Computed values

crystal & space group & system & theory & remark & result & experiment \\
\hline
Se2 Ta1 Tl1 & P63/mmc & - & phonons alone in PBEsol, at 300 K & - & electron mean free path λ (300 K) 5.9 nm & - \\
Ba3 Bi1 O1 & Pm-3m & - & r2SCAN meta-GGA & - & volume 32 Å^3/atom & - \\
KSeO2Cl & P21/m & - & r2SCAN+rVV10 & - & maximum zone-center phonon frequency without the nonanalytic correction 910 cm⁻¹; position of the strongest Raman peak between 120 and 400 cm⁻¹ 123 cm⁻¹; differential Raman cross-section per unit volume of the most intense peak between 120 and 400 cm⁻¹ 4469.1 10⁻⁹ per cm and steradian; total Raman scattering efficiency in the 120–400 cm⁻¹ range (excluding LO modes) 7501.7 10⁻⁹ per cm and steradian; area of the dominant Raman band in the 120–400 cm⁻¹ window normalised to the whole-spectrum area 13 % & - \\
Al1 K1 Te2 & I-42d & - & r2SCAN meta-GGA & - & net spin moment 0.0 Bohr magnetons per atom & - \\
B1 F4 In1 & F-43m & - & GLLB-SC & - & calculated GLLB-SC band gap 7.24 eV & - \\
MgSc2O4 & Pnma & - & r2SCAN, averaged at 300 K & - & average effective mass of holes 2.34 m_0 & - \\
YZnON & P3m1 & - & r2SCAN meta-GGA & - & density ρ 5.73 g/cc; ΔE vs. competing phases 65 meV per atom; atomization energy per atom 5.22 eV/atom & - \\
Bi2 Li1 Na5 & P4/mmm & - & r2SCAN+rVV10 & - & calculated energy gap 0.3 eV & - \\
Cd2 Lu1 Ni1 & Cmcm & - & a learned potential, Reuss's bound at 300 K, on a structure that the potential relaxed and DFT didn't & - & MLIP-predicted bulk modulus (Reuss average) at 300 K 80.6 GPa & - \\
GeI2 & R-3m & - & r2SCAN meta-GGA & - & ε∞ 6.92 & - \\
Ag2 Be1 Te2 & P-4m2 & - & r2SCAN meta-GGA & - & volume 24 Å^3/atom & - \\
CHAsO & Pmn21 & - & HSE06 hybrid DFT & - & calculated smallest valence-to-conduction band separation at the same k-point 3.80 eV & - \\
CuAlAsI & Pmm2 & carriers: holes & a calculation of masses (PBEsol's bands fitted to HSE06's, with spin-orbit coupling) & - & direction-averaged hole mass from HSE06 0.57 m_0; smallest principal hole effective mass (HSE06) 0.22 m_0; HSE06 hole effective mass along the heaviest direction 10.93 m_0; HSE06 density-of-states hole mass mdh 1.27 m_0; assured hole density-of-states effective mass (HSE06) 1.25 m_0; valence band complexity factor Nv*K* from HSE06 3.3 & - \\
RbScSe2 & R-3m & - & r2SCAN meta-GGA & - & formation energy per atom -1.9 eV/atom & - \\
Al1 Ge1 Te3 & R-3 & - & HSE06 hybrid DFT & - & calculated energy gap 1.7 eV & - \\
Cl5 K1 Pb2 & P21/c & - & HSE06 hybrid DFT & - & calculated energy gap 4.6 eV & band gap = 4.79 eV (monoclinic) \\
Ti5AlC3H & P3m1 & - & r2SCAN+rVV10 & - & density ρ 4.38 g/cc; ΔE vs. competing phases 24 meV per atom; atomization energy per atom 6.23 eV/atom; DOS(EF) 0.43 per eV per atom & - \\
LiRaCl3 & P4/mbm & - & HSE06 hybrid DFT & - & calculated smallest valence-to-conduction band separation at the same k-point 6.03 eV & - \\
F6 La1 Sc1 & R-3m & - & r2SCAN meta-GGA & - & calculated smallest valence-to-conduction band separation at the same k-point 5.62 eV & - \\
I1 O1 Sc1 & Pmmn & - & r2SCAN, averaged at 300 K & - & average effective mass of holes 0.91 m_0 & - \\
Ge1 H1 Y1 & Cmcm & - & r2SCAN meta-GGA & - & plasma energy ħω_p (r2SCAN) 3.47 eV; electrical resistivity of a square nanowire 8 nm wide at 300 K (r2SCAN) 39.3 μΩ cm; r2SCAN electron-phonon resistivity at 77 K in the Ziman approximation 4.33 μΩ cm; temperature coefficient of the phonon-limited resistivity at 300 K 0.407 % per K; electron transport lifetime τtr at 300 K (Drude model, r2SCAN) 14.0 fs; resistivity ratio of the least conductive to the most conductive direction at the r2SCAN level 2.12 & - \\
S3 Zn1 & Fdd2 & - & r2SCAN meta-GGA & - & formation energy per atom -0.2 eV/atom & - \\
PtGe2 & Pnnm & - & r2SCAN meta-GGA & - & formation energy per atom -0.3 eV/atom & - \\
Cd1 Na2 S4 Si1 & I-4 & - & r2SCAN meta-GGA & - & dh 0.0 pC/N; max. piezoelectric shear coefficient d_shear 125.4 pC/N; max. thickness-shear k² 22.3 % & - \\
Cl3 Ge2 I1 & Pm & gap: HSE06, wavelength: 589, thickness: 500 & an independent-particle absorption spectrum (r2SCAN, shifted to HSE06's gap) & - & calculated optical absorption edge minus bandgap 0.08 eV; optical anisotropy Δn (589 nm) 0.896 & - \\
B4 Cr1 Zr1 & Cmmm & - & r2SCAN meta-GGA & - & volume 9 Å^3/atom & - \\
Ruddlesden–Popper Cs2SnI2Cl2 & I4/mmm & - & r2SCAN+rVV10 & - & density ρ 4.06 g/cc; ΔE vs. competing phases -8 meV per atom; atomization energy per atom 3.11 eV/atom & - \\
Cl5 Hg4 Zr1 & Amm2 & - & r2SCAN+rVV10 & - & density ρ 6.01 g/cc; ΔE vs. competing phases 55 meV per atom; atomization energy per atom 2.72 eV/atom; DOS(EF) 0.08 per eV per atom & - \\
Ba1 F6 K1 Sc1 & P3 & - & r2SCAN meta-GGA & without LO-TO splitting & ω_max(Γ) 506 cm⁻¹ & - \\
B1 H1 O2 & P21 & gap: G0W0 & the Bethe-Salpeter equation (on r2SCAN's bands) & - & Eb^BSE (lowest singlet exciton) 0.907 eV; E(first bright exciton) − E(S1) 0.000 meV; offset above S1 of the lowest singlet exciton that is not optically dark 0.000 meV; first bright exciton's total oscillator strength 0.58 per nm³; polarization-maximized oscillator strength of the lowest bright excitonic transition 1.7 per nm³; singlet–triplet energy gap ΔEST 139.9 meV & - \\
Ir3 Li1 & P63/mmc & - & r2SCAN meta-GGA & - & net spin moment 0.3 Bohr magnetons per atom & - \\
MoO3·H2O & Cmc21 & - & r2SCAN+D4 & - & volume 10 Å^3/atom & - \\